When PbSiGe₆ (Amm2) (+0.8% axial strain in the [010] direction) is calculated with GFN1-xTB (tight binding) (remark: doubtful: the k-mesh, or the interpolation on it, may be too coarse), the N(E) within ~0.2 eV of E_F is 0.061 states/eV per atom.

When ZnAl (Fd-3m) (on the lattice of LiAl) is calculated with DFT (PBEsol), the N(E) within ~0.2 eV of E_F is 0.350 states/eV per atom and the mean magnitude of the group velocity on the Fermi surface is 13.35 10⁵ m/s.